Formula & Case & Theory & Remark & Result \\
\hline
gaseous Ga(NH3)⁺ & singlet, cation of: amminegallium & ωB97X-D3(BJ) & - & zero-point energy 1.024 eV; lowest harmonic frequency 278 cm^-1; highest harmonic frequency 3557 cm^-1 \\
SiO$_{2}$ film on Si$_{3}$N$_{4}$ & O atom (bonded to 3 Si at 1.69 to 1.75 Å; 4.0 Å from the defect's centre; 0.4 Å into the amorphous SiO2 from the interface) at an O vacancy (charge +2; 2.7 Å into the amorphous SiO2 from the interface) in a stack & r2SCAN ΔSCF on HSE06 geometries & atoms' shifts narrowly missed their lab check; one small model of the interface & O 1s binding energy shift relative to the average inside the defect-free amorphous SiO$_{2}$ 2.88 eV \\
a single Co adatom on Cu(111) & - & transition-state theory on PBEsol with r2SCAN+rVV10's prefactor & the same calculation in r2SCAN+rVV10 missed its lab check on barriers; only a scale, as the barrier is under 3 kT & hop frequency per pathway in the easiest direction at 25 °C 3e+11 s⁻¹; hop frequency per pathway in the easiest direction at 100 °C 4.4e+11 s⁻¹; hop frequency per pathway in the easiest direction at 250 °C 6.9e+11 s⁻¹; hop frequency per pathway in the easiest direction at 400 °C 8.9e+11 s⁻¹ \\
gas-phase reaction InH2(iBu) → InH + isobutane & - & PBE0-D3(BJ) & - & magnitude of the imaginary vibrational frequency at the first-order saddle point 875 cm^-1; interatomic distance between indium and hydrogen in the transition state, for the bond that breaks 1.710 Å; interatomic distance between indium and carbon in the transition state, for the bond that breaks 2.546 Å; d(C-H) of the forming bond in the transition state 2.033 Å \\
I2 stacking fault on (0001) in a random wurtzite Ga0.917B0.083N alloy & solute atoms not allowed to segregate & DFT-r2SCAN & this method missed its lab check; one plane may not have kept its fault & fault energy 33.9 mJ/m² \\
Cu on Se's site in free-standing monolayer 2H-WSe2 & - & dielectric-dependent range-separated hybrid r2SCAN & - & ground-state charge for electron chemical potential at midgap 0.00 e; largest stable q (signed) 1 e; minimum stable charge state -1 e \\
amorphous SiO2 with 4.1 OH per nm² & reaction [C2H3O2]* + Ru(dmpd)2 → dmpd* + [C2H3O2]Ru(dmpd) (Ru(dmpd)2 = bis(2,4-dimethylpentadienyl)ruthenium) at a full inhibitor layer of acetic acid (bound by AcOH + OH* → C2H3O2* + H2O; 3.4 per nm²), less one molecule per cell,, 1.45 nm² cell & HSE06-D3(BJ)//r2SCAN+rVV10 & not checked against measurements; a higher saddle may lie on the way; a lower path may exist; from a constrained structure, not a true saddle; one patch of a glass that a learned potential made; the slab has a lower form & apparent barrier (transition state vs. separated reactants) 3.46 eV; E$_{TS}$ − E$_{IS}$, with the adsorbed state as initial state (IS) 4.32 eV \\
baddeleyite-type HfO$_{2}$ & Mo at the Hf position ($\mathrm{Mo_{Hf}}$), charge 0, spin 1, about C1 symmetry, nucleus: O with 1 Mo at 2.01 Å and 2 Hf at 2.06 to 2.15 Å, 2.01 Å from the atom with the most spin & PBEsol on HSE06 geometries & - & ¹⁷O Fermi contact term -0.39 MHz; anisotropic part b of the ¹⁷O hyperfine interaction (A∥ = a$_{iso}$ + 2b) -2.61 MHz; eQV_zz/h at the ¹⁷O nucleus -2.14 MHz; ∫(ρ↑ − ρ↓) dV over the atom's Voronoi cell 0.059 electrons \\
the aqueous oxidation of the Ge-Si bond of GeH(OH)2-SiH3 (a cluster model of SiGe) by H2O2 & 3 further explicit waters, etchant at 1 mol/L, an alternative to the lowest path found, multistep oxidation & ωB97M-V/SMD//B3LYP-D4 & this method missed its lab check; rough, as a constrained structure stands in for a saddle; ωB97M-V's barriers for Ge and SiGe are far above those from measured etch rates & ΔG‡ at 25 °C (maximum rise in G from the reactants or any prior minimum) 91.5 kJ mol⁻¹ \\
bare (111)-oriented iridium surface & O atom (in C4MoO4; bonded to C; O-C 1.14 Å; one of 2 alike) of reacted Mo(CO)6 (split into C4MoO4 (on Ir) and 2 × CO (on Ir)), areal coverage of 0.98 per square nanometer & RPBE ΔSCF on r2SCAN+rVV10 geometries & not checked against measurements; other products may be lower & O 1s XPS chemical shift (work function of the adsorbate-free surface added) from O bound to C in gas-phase molybdenum hexacarbonyl -2.28 eV \\
aqueous conversion of [Mn(C3H4N2)(OH)(H2O)4]⁺ (distorted octahedral, sextet, ligand bound by 1 ring N, protonated at ring N) to [Mn(C3H3N2)(H2O)5]⁺ (octahedral, sextet, ligand bound by 1 ring N) & balanced by liquid water; ligand, in any protonation state: imidazole & ωB97M-V/SMD//B3LYP-D4 with no outer waters & not checked against measurements & standard Gibbs free energy change at 25 °C -4.5 kJ mol⁻¹ \\
cyclo[CCCHCHCHCHCHCH] on Si-terminated IrSi(011) (axes b < a < c) & - & rev-vdW-DF2 & - & net charge of the adsorbed species by Bader analysis -1.38 e; work function shift on adsorption at 1 adsorbate per 1.57 nm² -0.36 eV; top harmonic vibrational frequency of the adsorbed species 3050 cm^-1 \\